Simulation summary

compound & space group & system & functional & remark & result \\
\hline
ordered Sc0.125Al0.875N & Cm & Mo dopant on an Al site (Mo_Al), ordered compound, not a random alloy, Wyckoff site 2a, 4 × N at d_avg = 1.91 Å & HSE06 & less sure for a partly filled d or f shell; a charge may not be stable; the host's gap may be too narrow & (2-/-) CTL above the VBM 5.22 eV; (2-/-) CTL below the CBM 0.16 eV \\
hydroxylated m-ZrO2(-111) with 4.5 × 10¹⁴ bridging OH/cm² & - & reaction O-H* + RuCpEt(CO)2 → O-Ru(C5H5)(CO)2* + C2H6 (RuCpEt(CO)2 = dicarbonyl(cyclopentadienyl)(ethyl)ruthenium), 1.33 nm² periodic slab, gas held at 10 Pa & transition-state theory on optB88-vdW//r2SCAN+rVV10 & r2SCAN+rVV10 missed its lab check on sticking probabilities; the saddle may be that of another motion; with estimated vibrations & log10 of the forward rate constant from the adsorbed state (s⁻¹) at 250 °C -1.5 \\
amorphous SiO2 with 4.1×10¹⁴ OH/cm² & - & MoO2Cl2 adsorbed on a full inhibitor layer of 2,2,6,6-tetramethyl-3,5-heptanedione (enol) (bound by Hthd + OH* → C11H19O2* + H2O; 1.4 per nm²), 1.45 nm² of surface per supercell & ωB97M-V//r2SCAN+rVV10 & not checked against measurements; one patch of a glass that a learned potential made; the reference layer relaxed to a lower form; the slab has a lower form & molecular E_ads, negative for exothermic adsorption -0.74 eV \\
aqueous acid attack by H3O⁺ on cluster-modeled Ta2O5 (TaO(OH)2-OTaO(OH)2) with hydrolytic Ta-O bond rupture & - & extra explicit H2O: 2, etchant: 1 mol/L, reaction type: hydrolysis & LC-ωPBE-D3(BJ)/SMD//B3LYP-D4 & this method missed its lab check; the metal has fewer neighbors than in many solids, so may react far more easily than its film; the metal may hold too few waters; ωB97M-V's barriers on metals are below measured ones; forms with a further bridge, which can be much lower, were left out & Gibbs free energy barrier at 25 °C (largest rise from the reactants or any preceding minimum) 68.4 kJ mol⁻¹; log10 of the reaction rate per bond in 1/s from the Eyring equation at 25 °C with 1 M etchant 0.8 \\
palladosilicide (Pd2Si) & - & - & r2SCAN with spin–orbit coupling + Boltzmann transport & the same calculation in r2SCAN missed its lab check; the phonons aren't converged & electron mean free path in the a direction at 295 K, as the ρλ product over the electron-phonon resistivity 8.76 nm; electron mean free path λ along c at 295 K, from the ρλ product and the phonon-limited resistivity 7.72 nm; current-weighted electron MFP along a at 295 K 9.21 nm; electron mean free path along [001], weighted by contribution to the current, at 295 K 8.42 nm \\
amorphous In-Ga oxide (In:Ga = 3:1) & - & O atom (bonded to 3 In; 1.68 Å from the defect) at an O vacancy holding two H (charge +2; as one H on metal and a hydroxyl; the missing O was bonded to 1 In and 2 Ga; nearest metals In at 1.8 Å, Ga at 1.8 Å, Ga at 2.7 Å, Ga at 2.9 Å and Ga at 3.5 Å) & r2SCAN & such values missed their lab check; a learned potential made the glass & C_Q (e²qQ/h) of ¹⁷O 4.75 MHz; electric field gradient asymmetry parameter 0.37 \\
single N-for-Ni substitution 0.2 Å under the mixed Al–Ni termination of NiAl(110) & - & off-site relaxation of N & BEEF-vdW on rescaled rev-vdW-DF2 geometries & the same calculation in rev-vdW-DF2 missed its lab check on pure metals & substitution energy of N for Ni (N referenced to gas-phase NH3 minus 3/2 H2, Ni to ferromagnetic bulk Ni) 1.57 eV; segregation energy E_seg with respect to the same type of site at a depth of 4.2 Å (negative if this site is favoured) -0.89 eV \\
the reaction Ru(cod)* + O* → Ru* + cyclo[CH(O)CH2CH2CHCHCH2CH2CH]* on Ru(0001) & - & cod: 1,5-cyclooctadiene & harmonic transition-state theory on RPBE//rev-vdW-DF2 & the saddle is only one stage's, and another may be higher; the barrier may be too low, as DFT didn't follow the whole path; DFT didn't follow the whole path & base-10 logarithm of the per-site forward rate constant in s⁻¹ at 200 °C and unit coverages -16.6; base-10 logarithm of the per-site forward rate constant in s⁻¹ at 300 °C and unit coverages -11.5; base-10 logarithm of the per-site forward rate constant in s⁻¹ at 400 °C and unit coverages -7.9; log10 of the site-normalized backward rate constant in s⁻¹ at unit coverages, 300 °C 2.8 \\
hydrolytic scission of the Si–O linkage of Si(NH2)3-OSiH3, a molecular model of silicon oxynitride, facilitated by H3PO4 in aqueous medium & - & extra explicit waters: 3, etchant: 1 M, mechanism: associative & PBE0-D3(BJ)/SMD//B3LYP-D4 & this method missed its lab check & G(INT4, adduct) − G(separated reactants) at 25 °C -50.8 kJ mol⁻¹; Gibbs energy of the fifth transition state relative to the separated reactants (Si-O forms and H transfer, 25 °C) -23.3 kJ/mol; relative Gibbs energy of intermediate 5 (adduct, 25 °C, separated reactants = 0) -86.0 kJ mol⁻¹; Gibbs energy of the sixth transition state relative to the separated reactants (Si-O breaks and H transfer, 25 °C) -15.2 kJ/mol; ΔG(separated reactants → product complex) at 25 °C -54.4 kJ mol⁻¹ \\
the gas-phase oxidative addition CuCl + N2H4 → Cu(NH2)2Cl & - & - & ωB97M-V//ωB97X-D3(BJ) & this method missed its lab check on activation energies; spin-contaminated & activation enthalpy ΔH‡ at 298 K for the singlet pathway from isolated reactants 17.2 kJ mol⁻¹ \\
the gas-phase reaction RuCp(allyl)(CO) + H2 → Ru(allyl)H(CO) + CpH & - & - & ωB97M(2)//PBE0-D3(BJ) & not checked against measurements; far from the other functionals & enthalpy of reaction at 298 K 275.5 kJ mol⁻¹ \\
bare RuAl(110) & - & surface Al atom (bonded to 6 Ru and 3 Al, and to C and S of the adsorbate; 0.2 Å below the adsorbate-free surface's top heavy atom) beside reacted thiophene (rearranged), coverage 1.00 per nm² & r2SCAN+rVV10 & other products may be lower & d_min(Al–Ru) 2.41 Å; Al-Ru bond length (max) 2.63 Å; shortest Al-Al bond distance 2.80 Å; longest Al–Al bond 2.94 Å; d(Al–C_ads) 2.12 Å; d(Al–S_ads) 2.37 Å \\
amorphous AlN & - & reaction Al-N + H2O → Al-OH + H-N of one molecule with one Al-N bond, at one 1.83 Å bond picked as typical, with the attacked Al bonded to 4 N, and the leaving N to 4 Al at angles of 104°, 108° and 114° to the bond, before the molecule comes & r2SCAN+rVV10 & a learned potential made the glass & net atomic charge on the attacked Al (Bader) 2.39 e; net Bader charge on the departing N -2.40 e \\
•Si≡C3 defect near the Al2O3/4H-SiC(0001) interface & - & 0.8 Å into the 4H-SiC from interface 1, the Si face, (0001), of 4H-SiC against Al2O3, total charge 0, reaction: Si• + H2O → Si-OH + H & LC-ωPBE & one path at one site in one model; an end point may not be fully relaxed; more than one step, with one saddle converged; the path dips below its end; not checked against measurements & activation energy of the reverse reaction 1.20 eV \\
Li2AgAl & F-43m & - & r2SCAN with spin–orbit coupling + Boltzmann transport & the same calculation in r2SCAN missed its lab check & ρph(295 K) 6.67 uOhm cm; ρph(373 K) 8.73 uOhm cm; ρph(673 K) 16.4 uOhm cm \\
wurtzite GaN with 8.33% Mg and 4.17% Ta on the cation sublattice & - & no applied stress, one SQS realization with cell contents Ga42Mg4Ta2N48 & r2SCAN+rVV10 & not checked against measurements & longitudinal sound velocity v33^D 7.73 km/s \\